Relaxed structures from a DFT study of these cases:
- (cyclopentadienyl)indium adsorbed on a full inhibitor layer of aniline (bound by aniline + OH* → C6H6N* + H2O; 4.5 per nm²) on amorphous Al2O3 with 7.2 OH per nm²
- the reaction O-H* + InCp → O-In* + CpH (InCp = (cyclopentadienyl)indium) at a full inhibitor layer of aniline (bound by aniline + OH* → C6H6N* + H2O; 4.5 per nm²) on amorphous Al2O3 with 7.2 OH per nm²
- the reaction [C6H5N]H* + InCp → [C6H5N]In* + CpH (InCp = (cyclopentadienyl)indium) at a full inhibitor layer of aniline (bound by aniline + OH* → C6H6N* + H2O; 4.5 per nm²) on amorphous Al2O3 with 7.2 OH per nm²
- (cyclopentadienyl)indium adsorbed on a full inhibitor layer of aniline (bound by aniline + OH* → C6H6N* + H2O; 4.5 per nm²), less one molecule per cell, on amorphous Al2O3 with 7.2 OH per nm²
- the reaction O-H* + InCp → O-In* + CpH (InCp = (cyclopentadienyl)indium) at a full inhibitor layer of aniline (bound by aniline + OH* → C6H6N* + H2O; 4.5 per nm²), less one molecule per cell, on amorphous Al2O3 with 7.2 OH per nm²
- the reaction [C6H5N]H* + InCp → [C6H5N]In* + CpH (InCp = (cyclopentadienyl)indium) at a full inhibitor layer of aniline (bound by aniline + OH* → C6H6N* + H2O; 4.5 per nm²), less one molecule per cell, on amorphous Al2O3 with 7.2 OH per nm²

They can include metastable forms and reference structures, such as a clean host or a free molecule. Learned potentials proposed many of the starting structures, and made any amorphous part.

A slab (Al36C35H44InN5O56), relaxed in r2SCAN+rVV10 with the first 52 atoms held:
177
Lattice="10.3634 0 0 -0.0736 10.699 0 0 0 32.5" pbc="T T F"
H 0.559 4.656 6
H 9.607 0.713 6.199
H 5.632 10.403 6.731
O 0.467 5.129 6.829
O 9.748 10.666 6.761
H 9.216 6.821 7.071
O 5.081 10.394 7.52
H 5.85 3.325 7.611
H 1.074 0.032 7.696
O 8.667 6.339 7.703
O 9.895 2.857 7.856
O 7.309 9.059 7.923
O 7.394 1.112 8.008
O 5.21 2.731 8.013
O 2.407 3.369 8.13
Al 9.449 4.684 8.081
Al 1.776 5.05 8.104
O 2.843 6.349 8.106
Al 8.641 10.293 8.097
O 1.708 0.529 8.281
Al 1.059 2.227 8.485
Al 5.694 1.061 8.626
O 7.882 4.029 8.639
O 9.609 8.793 8.656
Al 8.473 2.212 8.85
Al 5.698 9.097 8.78
Al 8.071 7.672 8.858
O 3.776 9.044 9.201
Al 3.864 3.176 9.336
O 0.419 4.942 9.326
O 9.387 0.712 9.424
Al 3.141 7.388 9.432
O 4.031 1.361 9.509
O 6.329 7.542 9.528
Al 2.936 10.63 9.5
O 5.972 10.427 9.972
Al 6.879 4.149 10.114
O 0.801 2.328 10.245
O 5.134 4.168 10.174
Al 10.305 8.272 10.16
O 1.593 7.613 10.329
O 9.011 7.104 10.36
O 7.605 2.534 10.503
O 2.728 4.054 10.619
Al 0.226 0.58 10.739
O 4.096 6.629 10.674
Al 0.954 4.024 10.781
O 1.936 10.629 10.955
O 7.274 5.504 11.122
Al 5.875 6.843 11.183
O 9.971 9.604 11.252
Al 4.009 4.947 11.604
Al 5.867 10.111 11.639
Al 8.895 5.932 11.712
O 10.072 4.552 11.957
Al 7.997 1.805 12.089
Al 1.992 7.285 12.082
O 9.721 1.314 12.207
O 6.368 8.458 12.214
O 4.379 10.557 12.506
O 6.872 0.53 12.594
O 2.49 5.662 12.565
O 5.243 5.955 12.613
O 0.285 7.428 12.666
Al 2.54 10.397 12.685
O 4.471 3.583 12.782
Al 10.095 9.125 12.903
O 7.572 3.112 13.149
O 2.742 8.547 13.069
O 2.311 1.421 13.326
O 8.635 5.925 13.518
O 0.87 10.241 13.534
Al 0.356 1.224 13.727
Al 5.989 3.376 13.749
Al 3.511 2.54 13.806
Al 9.736 4.348 13.827
Al 7.092 8.552 13.902
Al 5.401 0.236 14.028
O 8.839 8.577 13.977
Al 2.281 5.409 14.296
Al 5.16 6.177 14.31
O 0.265 2.891 14.365
O 5.087 1.92 14.492
O 0.582 5.518 14.543
Al 9.968 7.036 14.478
H 1.645 3.362 14.832
O 2.61 3.733 14.79
O 6.509 7.169 14.791
O 6.67 10.035 14.85
O 6.028 4.727 14.911
O 3.518 6.58 14.864
O 3.988 9.916 14.917
O 9.385 0.894 14.965
Al 2.878 8.338 14.95
Al 7.65 5.603 15.094
O 1.026 8.044 15.169
O 8.658 4.128 15.308
Al 8.096 0.055 15.821
Al 9.307 2.546 15.817
H 4.086 9.919 15.889
H 6.768 2.137 16.045
H 2.03 1.565 16.069
N 8.87 6.722 16.086
H 0.953 8.097 16.133
H 8.477 7.64 16.317
N 7.533 1.733 16.581
N 2.974 8.58 16.849
H 4.708 6.522 16.99
N 8.749 9.606 17.03
C 2.054 1.468 17.149
H 1.03 6.238 17.087
H 9.762 9.673 17.067
H 4.044 0.676 17.16
H 2.475 9.41 17.164
N 10.286 2.636 17.354
C 9.257 6.144 17.355
H 5.374 3.004 17.528
H 6.178 9.286 17.61
C 3.181 0.94 17.764
C 0.215 5.98 17.751
C 0.983 1.974 17.915
H 7.2 5.917 17.933
C 4.21 6.758 17.921
C 7.196 1.942 17.958
C 3.296 7.821 17.967
H 9.763 3.111 18.084
C 8.236 5.759 18.225
C 6.034 2.629 18.307
C 8.233 9.209 18.262
C 6.85 9.107 18.448
H 8.927 0.927 18.723
C 8.026 1.465 18.975
H 5.266 5.246 18.988
C 0.511 5.458 19.008
C 3.259 0.79 19.143
C 4.534 6.04 19.062
C 2.732 8.123 19.223
H 10.15 8.99 19.211
C 1.073 1.803 19.314
H 1.547 5.34 19.301
C 9.075 8.932 19.347
H 2.034 8.95 19.294
C 8.524 5.236 19.474
H 4.144 0.37 19.602
C 5.696 2.809 19.645
C 6.328 8.783 19.691
H 5.255 8.719 19.814
C 2.176 1.211 19.907
H 0.25 2.157 19.927
H 4.77 3.312 19.896
C 9.85 5.09 19.871
H 7.715 4.944 20.134
C 7.691 1.659 20.306
C 3.97 6.347 20.294
C 3.066 7.404 20.359
C 8.546 8.59 20.581
C 6.525 2.332 20.651
H 10.077 4.683 20.85
C 7.169 8.523 20.767
H 2.195 1.092 20.986
H 8.343 1.259 21.075
H 1.685 3.598 21.216
H 4.23 5.785 21.182
H 2.611 7.668 21.307
H 9.22 8.373 21.403
H 6.262 2.479 21.692
H 6.753 8.258 21.731
C 2.224 3.967 22.075
H 3.914 2.526 22.224
C 3.413 3.406 22.601
H 1.081 5.789 22.657
C 1.914 5.123 22.832
C 3.841 4.217 23.68
C 2.914 5.279 23.822
H 4.726 4.064 24.279
In 1.599 3.099 24.445
H 2.971 6.078 24.547

A slab (Al36C35H44InN5O56), relaxed in r2SCAN+rVV10 with the first 52 atoms held:
177
Lattice="10.3634 0 0 -0.0736 10.699 0 0 0 32.5" pbc="T T F"
H 0.559 4.656 6
H 9.607 0.713 6.199
H 5.632 10.403 6.731
O 0.467 5.129 6.829
O 9.748 10.666 6.761
H 9.216 6.821 7.071
O 5.081 10.394 7.52
H 5.85 3.325 7.611
H 1.074 0.032 7.696
O 8.667 6.339 7.703
O 9.895 2.857 7.856
O 7.309 9.059 7.923
O 7.394 1.112 8.008
O 5.21 2.731 8.013
O 2.407 3.369 8.13
Al 9.449 4.684 8.081
Al 1.776 5.05 8.104
O 2.843 6.349 8.106
Al 8.641 10.293 8.097
O 1.708 0.529 8.281
Al 1.059 2.227 8.485
Al 5.694 1.061 8.626
O 7.882 4.029 8.639
O 9.609 8.793 8.656
Al 8.473 2.212 8.85
Al 5.698 9.097 8.78
Al 8.071 7.672 8.858
O 3.776 9.044 9.201
Al 3.864 3.176 9.336
O 0.419 4.942 9.326
O 9.387 0.712 9.424
Al 3.141 7.388 9.432
O 4.031 1.361 9.509
O 6.329 7.542 9.528
Al 2.936 10.63 9.5
O 5.972 10.427 9.972
Al 6.879 4.149 10.114
O 0.801 2.328 10.245
O 5.134 4.168 10.174
Al 10.305 8.272 10.16
O 1.593 7.613 10.329
O 9.011 7.104 10.36
O 7.605 2.534 10.503
O 2.728 4.054 10.619
Al 0.226 0.58 10.739
O 4.096 6.629 10.674
Al 0.954 4.024 10.781
O 1.936 10.629 10.955
O 7.274 5.504 11.122
Al 5.875 6.843 11.183
O 9.971 9.604 11.252
Al 4.009 4.947 11.604
Al 5.868 10.109 11.639
Al 8.896 5.933 11.712
O 10.072 4.553 11.957
Al 7.998 1.804 12.089
Al 1.991 7.284 12.082
O 9.721 1.314 12.207
O 6.367 8.457 12.217
O 4.381 10.553 12.509
O 6.873 0.527 12.594
O 2.492 5.663 12.567
O 5.243 5.955 12.614
O 0.283 7.426 12.663
Al 2.541 10.396 12.684
O 4.468 3.583 12.784
Al 10.096 9.124 12.903
O 7.57 3.111 13.147
O 2.741 8.545 13.069
O 2.313 1.42 13.327
O 8.634 5.926 13.517
O 0.872 10.241 13.531
Al 0.358 1.223 13.726
Al 5.988 3.377 13.746
Al 3.511 2.539 13.81
Al 9.738 4.347 13.826
Al 7.093 8.552 13.904
Al 5.404 0.233 14.03
O 8.84 8.578 13.979
Al 2.282 5.409 14.297
Al 5.159 6.178 14.311
O 0.265 2.89 14.363
O 5.088 1.918 14.492
O 0.582 5.519 14.541
Al 9.964 7.035 14.475
H 1.651 3.362 14.843
O 2.613 3.734 14.796
O 6.509 7.169 14.793
O 6.027 4.727 14.91
O 3.516 6.582 14.869
O 3.994 9.906 14.918
O 6.674 10.035 14.854
O 9.393 0.888 14.966
Al 2.872 8.339 14.951
Al 7.65 5.6 15.093
O 1.019 8.047 15.162
O 8.66 4.128 15.306
Al 8.104 0.055 15.825
Al 9.31 2.545 15.815
H 4.083 9.92 15.891
H 1.987 1.502 16.049
H 6.787 2.13 15.997
N 8.87 6.718 16.088
H 0.939 8.116 16.125
H 8.471 7.631 16.328
N 7.539 1.74 16.562
N 2.943 8.592 16.853
H 1.048 6.25 17.032
H 4.709 6.574 17.007
H 4.021 0.637 17.125
C 2.039 1.45 17.132
N 8.743 9.624 17.058
H 9.755 9.679 17.109
H 2.439 9.424 17.156
C 9.283 6.136 17.347
N 10.282 2.635 17.353
H 5.351 3.017 17.377
H 6.158 9.428 17.619
C 3.177 0.932 17.739
C 0.251 5.983 17.714
C 0.996 1.997 17.909
C 7.157 1.984 17.921
C 4.201 6.8 17.936
H 7.242 5.879 17.968
C 3.27 7.85 17.977
H 9.771 3.129 18.079
C 5.977 2.674 18.197
C 8.286 5.735 18.238
C 8.203 9.216 18.274
C 6.814 9.177 18.451
H 8.863 1.005 18.794
C 7.947 1.545 18.987
H 5.283 5.312 19.008
C 0.58 5.461 18.96
C 3.29 0.837 19.119
C 4.534 6.09 19.077
H 1.624 5.343 19.225
C 2.705 8.153 19.233
H 10.1 8.851 19.224
C 1.13 1.893 19.311
H 2.007 8.982 19.307
C 9.021 8.851 19.351
C 5.57 2.883 19.509
C 8.609 5.214 19.48
H 4.183 0.426 19.571
H 4.62 3.365 19.698
C 6.267 8.83 19.676
C 9.946 5.083 19.848
H 5.191 8.823 19.792
C 2.243 1.318 19.899
H 0.333 2.284 19.934
H 7.818 4.91 20.155
C 7.544 1.78 20.294
C 3.955 6.386 20.306
C 3.044 7.436 20.369
C 6.354 2.443 20.566
C 8.464 8.475 20.563
C 7.085 8.476 20.742
H 10.208 4.676 20.818
H 2.294 1.251 20.981
H 8.159 1.423 21.11
H 4.229 5.829 21.194
H 2.593 7.704 21.317
H 9.652 0.01 21.44
H 9.117 8.176 21.376
H 6.032 2.598 21.589
H 6.649 8.188 21.691
C 0.018 0.223 22.205
H 1.034 8.989 22.349
H 10.011 2.363 22.713
C 0.914 10.009 22.682
C 0.216 1.457 22.871
C 1.715 10.677 23.641
C 1.31 1.305 23.759
H 2.554 10.254 24.174
H 1.718 2.071 24.403
In 9.675 10.472 24.681

A slab (Al36C35H44InN5O56), relaxed in r2SCAN+rVV10 with the first 52 atoms held:
177
Lattice="10.3634 0 0 -0.0736 10.699 0 0 0 32.5" pbc="T T F"
H 0.559 4.656 6
H 9.607 0.713 6.199
H 5.632 10.403 6.731
O 0.467 5.129 6.829
O 9.748 10.666 6.761
H 9.216 6.821 7.071
O 5.081 10.394 7.52
H 5.85 3.325 7.611
H 1.074 0.032 7.696
O 8.667 6.339 7.703
O 9.895 2.857 7.856
O 7.309 9.059 7.923
O 7.394 1.112 8.008
O 5.21 2.731 8.013
O 2.407 3.369 8.13
Al 9.449 4.684 8.081
Al 1.776 5.05 8.104
O 2.843 6.349 8.106
Al 8.641 10.293 8.097
O 1.708 0.529 8.281
Al 1.059 2.227 8.485
Al 5.694 1.061 8.626
O 7.882 4.029 8.639
O 9.609 8.793 8.656
Al 8.473 2.212 8.85
Al 5.698 9.097 8.78
Al 8.071 7.672 8.858
O 3.776 9.044 9.201
Al 3.864 3.176 9.336
O 0.419 4.942 9.326
O 9.387 0.712 9.424
Al 3.141 7.388 9.432
O 4.031 1.361 9.509
O 6.329 7.542 9.528
Al 2.936 10.63 9.5
O 5.972 10.427 9.972
Al 6.879 4.149 10.114
O 0.801 2.328 10.245
O 5.134 4.168 10.174
Al 10.305 8.272 10.16
O 1.593 7.613 10.329
O 9.011 7.104 10.36
O 7.605 2.534 10.503
O 2.728 4.054 10.619
Al 0.226 0.58 10.739
O 4.096 6.629 10.674
Al 0.954 4.024 10.781
O 1.936 10.629 10.955
O 7.274 5.504 11.122
Al 5.875 6.843 11.183
O 9.971 9.604 11.252
Al 4.009 4.947 11.604
Al 5.867 10.112 11.64
Al 8.895 5.932 11.712
O 10.071 4.552 11.955
Al 7.998 1.805 12.089
Al 1.993 7.284 12.081
O 9.721 1.314 12.205
O 6.367 8.459 12.216
O 4.378 10.557 12.507
O 6.87 0.532 12.594
O 2.491 5.662 12.564
O 5.244 5.955 12.612
O 0.285 7.426 12.663
Al 2.54 10.397 12.683
O 4.474 3.582 12.782
Al 10.097 9.124 12.903
O 2.741 8.546 13.068
O 7.576 3.112 13.15
O 2.311 1.422 13.324
O 8.634 5.924 13.517
O 0.87 10.241 13.533
Al 0.357 1.224 13.724
Al 3.512 2.54 13.805
Al 5.992 3.374 13.751
Al 9.731 4.346 13.824
Al 7.094 8.552 13.904
Al 5.403 0.234 14.03
O 8.84 8.576 13.974
Al 2.28 5.409 14.295
Al 5.162 6.176 14.309
O 0.263 2.891 14.363
O 5.086 1.918 14.493
O 0.581 5.517 14.539
Al 9.969 7.035 14.474
H 1.649 3.365 14.835
O 2.612 3.735 14.788
O 6.511 7.168 14.792
O 6.03 4.727 14.909
O 3.519 6.579 14.861
Al 2.879 8.335 14.95
O 3.996 9.905 14.917
O 6.672 10.035 14.851
O 9.383 0.894 14.96
Al 7.652 5.603 15.096
O 1.027 8.044 15.166
O 8.658 4.128 15.309
Al 8.099 0.057 15.822
Al 9.311 2.546 15.813
H 4.096 9.907 15.89
H 2.028 1.568 16.03
H 6.767 2.138 16.057
N 8.875 6.72 16.085
H 0.95 8.096 16.13
H 8.483 7.637 16.323
N 7.536 1.732 16.587
N 2.976 8.57 16.853
H 1.049 6.238 17.047
H 4.703 6.504 16.981
N 8.762 9.609 17.026
H 4.066 0.701 17.086
C 2.069 1.469 17.109
H 9.774 9.683 17.061
H 2.483 9.403 17.171
N 10.296 2.621 17.348
C 9.281 6.138 17.347
H 5.39 3.012 17.547
H 6.193 9.287 17.613
C 3.209 0.947 17.705
C 0.245 5.973 17.721
C 1.004 1.963 17.891
C 4.216 6.745 17.916
C 7.208 1.941 17.968
H 7.234 5.905 17.956
C 3.306 7.812 17.969
H 9.776 3.085 18.086
C 8.274 5.746 18.231
C 6.051 2.634 18.323
C 8.25 9.205 18.258
C 6.868 9.101 18.447
H 8.938 0.919 18.724
C 8.04 1.459 18.981
H 5.283 5.237 18.976
C 0.562 5.443 18.969
C 3.305 0.786 19.081
C 4.552 6.031 19.056
H 1.604 5.326 19.242
C 2.752 8.114 19.229
H 10.17 8.985 19.2
C 1.115 1.785 19.288
H 2.055 8.942 19.305
C 9.095 8.923 19.339
H 4.198 0.369 19.527
C 8.584 5.213 19.471
C 5.72 2.812 19.662
C 6.349 8.77 19.689
C 9.917 5.065 19.845
H 5.277 8.707 19.815
C 2.229 1.195 19.862
H 0.302 2.135 19.916
H 4.796 3.318 19.918
H 7.787 4.914 20.141
C 7.71 1.65 20.313
C 4.001 6.342 20.293
C 3.096 7.398 20.364
C 8.57 8.574 20.572
C 6.548 2.327 20.665
H 10.162 4.646 20.814
C 7.193 8.504 20.761
H 2.264 1.071 20.939
H 1.967 3.73 21.024
H 8.363 1.245 21.078
H 4.272 5.783 21.179
H 2.651 7.666 21.316
H 9.245 8.353 21.392
H 6.289 2.472 21.707
H 6.78 8.233 21.725
C 2.322 3.952 22.019
H 3.892 2.401 22.319
H 1.136 5.746 22.6
C 3.349 3.254 22.7
C 1.891 5.014 22.849
In 1.16 2.818 24.045
C 3.552 3.885 23.952
C 2.651 4.973 24.044
H 4.278 3.597 24.699
H 2.569 5.661 24.872

A slab (Al36C35H44InN5O56), relaxed in r2SCAN+rVV10 with the first 52 atoms held:
177
Lattice="10.3634 0 0 -0.0736 10.699 0 0 0 32.5" pbc="T T F"
H 0.559 4.656 6
H 9.607 0.713 6.199
H 5.632 10.403 6.731
O 0.467 5.129 6.829
O 9.748 10.666 6.761
H 9.216 6.821 7.071
O 5.081 10.394 7.52
H 5.85 3.325 7.611
H 1.074 0.032 7.696
O 8.667 6.339 7.703
O 9.895 2.857 7.856
O 7.309 9.059 7.923
O 7.394 1.112 8.008
O 5.21 2.731 8.013
O 2.407 3.369 8.13
Al 9.449 4.684 8.081
Al 1.776 5.05 8.104
O 2.843 6.349 8.106
Al 8.641 10.293 8.097
O 1.708 0.529 8.281
Al 1.059 2.227 8.485
Al 5.694 1.061 8.626
O 7.882 4.029 8.639
O 9.609 8.793 8.656
Al 8.473 2.212 8.85
Al 5.698 9.097 8.78
Al 8.071 7.672 8.858
O 3.776 9.044 9.201
Al 3.864 3.176 9.336
O 0.419 4.942 9.326
O 9.387 0.712 9.424
Al 3.141 7.388 9.432
O 4.031 1.361 9.509
O 6.329 7.542 9.528
Al 2.936 10.63 9.5
O 5.972 10.427 9.972
Al 6.879 4.149 10.114
O 0.801 2.328 10.245
O 5.134 4.168 10.174
Al 10.305 8.272 10.16
O 1.593 7.613 10.329
O 9.011 7.104 10.36
O 7.605 2.534 10.503
O 2.728 4.054 10.619
Al 0.226 0.58 10.739
O 4.096 6.629 10.674
Al 0.954 4.024 10.781
O 1.936 10.629 10.955
O 7.274 5.504 11.122
Al 5.875 6.843 11.183
O 9.971 9.604 11.252
Al 4.009 4.947 11.604
Al 5.872 10.105 11.63
Al 8.899 5.924 11.71
O 10.088 4.558 11.971
Al 8.001 1.805 12.087
Al 2.007 7.276 12.096
O 9.718 1.304 12.21
O 6.371 8.452 12.199
O 4.381 10.553 12.48
O 6.879 0.523 12.583
O 2.508 5.656 12.604
O 5.238 5.963 12.619
O 4.506 3.552 12.694
O 0.298 7.437 12.683
Al 2.547 10.425 12.682
Al 10.108 9.139 12.907
O 2.741 8.562 13.069
O 7.598 3.098 13.176
O 2.308 1.471 13.305
O 8.658 5.932 13.522
O 0.883 10.262 13.538
Al 0.356 1.239 13.725
Al 5.988 3.395 13.696
Al 3.51 2.61 13.792
Al 9.773 4.358 13.859
Al 7.09 8.547 13.876
Al 5.397 0.255 13.991
O 8.839 8.599 13.973
Al 5.14 6.182 14.319
O 5.108 1.933 14.435
O 0.18 2.862 14.398
Al 2.321 5.357 14.352
Al 9.99 7.042 14.466
O 0.61 5.523 14.588
O 6.507 7.172 14.781
O 6.641 10.019 14.822
O 2.911 3.825 14.904
O 6.042 4.735 14.875
O 3.519 6.637 14.908
Al 2.871 8.373 14.942
O 3.961 9.967 14.894
O 9.4 0.84 15.027
Al 7.647 5.618 15.075
O 1.018 8.072 15.177
O 8.668 4.176 15.356
H 6.831 2.073 15.684
Al 8.051 0.024 15.805
Al 9.222 2.534 15.778
H 4.028 10.077 15.859
N 8.845 6.778 16.066
H 0.942 8.129 16.14
H 8.398 7.691 16.209
N 7.447 1.753 16.432
In 2.136 2.214 16.459
H 5.182 3.166 16.599
N 2.901 8.741 16.856
H 2.393 9.605 17.044
H 0.984 6.234 17.062
N 8.594 9.605 17.102
H 9.606 9.58 17.171
N -0.01 2.831 17.294
H 10.276 3.852 17.34
H 4.432 6.561 17.311
C 9.228 6.417 17.404
C 6.744 2.105 17.633
C 5.549 2.831 17.559
H 5.995 9.389 17.602
C 0.191 6.25 17.8
H 7.187 6.477 18.077
C 3.154 8.126 18.066
C 3.978 6.992 18.196
H 1.075 0.537 18.303
C 8.225 6.355 18.375
C 8.014 9.435 18.358
C 6.623 9.374 18.491
C 0.004 2.377 18.647
H 3.9 3.68 18.634
C 4.829 3.122 18.711
C 7.213 1.722 18.884
C 0.649 1.203 19.045
H 8.128 1.156 18.969
C 0.509 6.131 19.153
H 1.965 9.522 19.175
H 9.183 4.007 19.321
C 2.604 8.65 19.254
H 1.544 6.011 19.443
C 4.249 6.453 19.446
H 9.875 9.334 19.419
H 4.925 5.607 19.513
C 8.796 9.356 19.515
C 9.761 3.153 19.634
C 8.545 6.257 19.72
C 6.041 9.302 19.746
H 4.964 9.284 19.825
C 6.503 2.04 20.034
C 5.299 2.728 19.959
C 9.875 6.181 20.116
C 0.744 0.874 20.395
H 7.752 6.262 20.455
C 2.86 8.092 20.494
C 3.694 6.983 20.607
H 1.187 10.667 20.688
C 8.208 9.286 20.766
H 4.731 2.955 20.854
C 6.823 9.268 20.894
H 6.901 1.725 20.991
C 9.842 2.82 20.973
H 10.129 6.111 21.167
C 0.173 1.68 21.367
H 2.41 8.531 21.378
H 3.918 6.552 21.575
H 8.842 9.239 21.645
H 9.336 3.44 21.706
H 6.098 5.064 21.881
H 6.356 9.22 21.872
H 0.245 1.411 22.414
C 6.79 4.83 22.681
H 7.946 6.662 22.866
H 6.186 2.713 23.179
C 7.737 5.648 23.179
C 6.841 3.551 23.382
H 9.555 4.851 24.036
C 7.821 3.586 24.304
C 8.482 4.928 24.258
H 8.107 2.792 24.979
H 8.421 5.451 25.221

A slab (Al36C30H38InN5O56), relaxed in r2SCAN+rVV10 with the first 52 atoms held:
166
Lattice="10.3634 0 0 -0.0736 10.699 0 0 0 32.5" pbc="T T F"
H 0.559 4.656 6
H 9.607 0.713 6.199
H 5.632 10.403 6.731
O 0.467 5.129 6.829
O 9.748 10.666 6.761
H 9.216 6.821 7.071
O 5.081 10.394 7.52
H 5.85 3.325 7.611
H 1.074 0.032 7.696
O 8.667 6.339 7.703
O 9.895 2.857 7.856
O 7.309 9.059 7.923
O 7.394 1.112 8.008
O 5.21 2.731 8.013
O 2.407 3.369 8.13
Al 9.449 4.684 8.081
Al 1.776 5.05 8.104
O 2.843 6.349 8.106
Al 8.641 10.293 8.097
O 1.708 0.529 8.281
Al 1.059 2.227 8.485
Al 5.694 1.061 8.626
O 7.882 4.029 8.639
O 9.609 8.793 8.656
Al 8.473 2.212 8.85
Al 5.698 9.097 8.78
Al 8.071 7.672 8.858
O 3.776 9.044 9.201
Al 3.864 3.176 9.336
O 0.419 4.942 9.326
O 9.387 0.712 9.424
Al 3.141 7.388 9.432
O 4.031 1.361 9.509
O 6.329 7.542 9.528
Al 2.936 10.63 9.5
O 5.972 10.427 9.972
Al 6.879 4.149 10.114
O 0.801 2.328 10.245
O 5.134 4.168 10.174
Al 10.305 8.272 10.16
O 1.593 7.613 10.329
O 9.011 7.104 10.36
O 7.605 2.534 10.503
O 2.728 4.054 10.619
Al 0.226 0.58 10.739
O 4.096 6.629 10.674
Al 0.954 4.024 10.781
O 1.936 10.629 10.955
O 7.274 5.504 11.122
Al 5.875 6.843 11.183
O 9.971 9.604 11.252
Al 4.009 4.947 11.604
Al 5.874 10.104 11.631
Al 8.899 5.925 11.713
O 10.082 4.554 11.969
Al 8.003 1.804 12.087
Al 2.001 7.271 12.091
O 9.716 1.293 12.219
O 6.372 8.451 12.205
O 4.38 10.55 12.476
O 6.876 0.529 12.579
O 2.504 5.653 12.594
O 5.24 5.963 12.62
O 4.507 3.552 12.694
O 0.288 7.433 12.673
Al 2.547 10.42 12.685
Al 10.101 9.136 12.905
O 2.737 8.556 13.058
O 7.608 3.097 13.182
O 2.306 1.461 13.321
O 8.653 5.926 13.529
O 0.881 10.249 13.542
Al 0.349 1.221 13.741
Al 5.991 3.393 13.694
Al 3.507 2.609 13.789
Al 9.761 4.345 13.856
Al 7.088 8.547 13.887
Al 5.388 0.254 13.99
O 8.838 8.593 13.98
Al 2.321 5.351 14.339
Al 5.147 6.177 14.321
O 5.105 1.934 14.434
O 0.156 2.844 14.397
Al 9.984 7.037 14.456
O 0.607 5.515 14.565
O 6.516 7.168 14.797
O 6.635 10.026 14.817
O 2.904 3.821 14.9
O 6.052 4.731 14.873
O 3.52 6.631 14.892
Al 2.868 8.366 14.926
O 3.94 9.977 14.88
O 9.407 0.805 15.069
Al 7.655 5.61 15.094
O 1.016 8.057 15.172
O 8.68 4.176 15.374
H 6.815 2.068 15.673
Al 8.025 0.025 15.84
Al 9.223 2.522 15.78
H 3.965 10.084 15.849
N 8.866 6.778 16.088
H 0.966 8.051 16.139
H 8.374 7.664 16.254
N 7.439 1.778 16.425
In 2.177 2.226 16.52
H 5.146 3.154 16.563
H 1.03 5.996 16.822
N 2.908 8.707 16.834
H 4.854 6.86 17.116
H 2.286 9.474 17.086
N 8.375 9.592 17.207
N 10.335 2.797 17.314
H 10.254 3.814 17.398
C 9.365 6.445 17.394
H 9.359 9.431 17.391
H 5.743 9.868 17.439
C 5.568 2.926 17.532
C 6.78 2.233 17.618
C 0.343 6.135 17.646
C 4.335 7.12 18.032
C 3.304 8.072 17.997
H 0.805 0.327 18.11
H 7.451 6.782 18.301
C 7.652 9.619 18.404
C 6.267 9.817 18.39
C 8.495 6.545 18.48
C 0.07 2.289 18.633
H 3.969 3.876 18.596
C 4.904 3.332 18.683
C 0.576 1.015 18.919
C 7.316 1.988 18.876
H 8.226 1.418 18.971
C 0.81 6.026 18.952
H 1.855 5.8 19.125
H 5.548 5.839 19.235
C 4.738 6.558 19.235
C 2.694 8.398 19.221
H 1.872 9.104 19.2
H 9.585 4.042 19.496
H 4.503 10.18 19.532
C 8.286 9.499 19.646
C 5.565 9.979 19.573
C 10.066 3.101 19.71
H 9.352 9.311 19.673
C 8.966 6.449 19.783
C 5.447 3.087 19.938
C 6.664 2.424 20.022
C 10.315 6.226 20.026
C 0.758 0.613 20.242
C 4.134 6.907 20.439
C 3.104 7.841 20.418
H 1.085 10.33 20.454
H 8.271 6.578 20.604
H 4.929 3.413 20.832
C 7.573 9.63 20.826
C 6.206 9.887 20.8
H 7.109 2.209 20.986
C 10.244 2.695 21.019
H 0.329 6.161 21.04
C 0.43 1.448 21.297
H 2.61 8.132 21.339
H 4.472 6.471 21.371
H 5.648 10.009 21.72
H 9.937 3.353 21.824
H 8.096 9.543 21.773
H 0.581 1.122 22.318
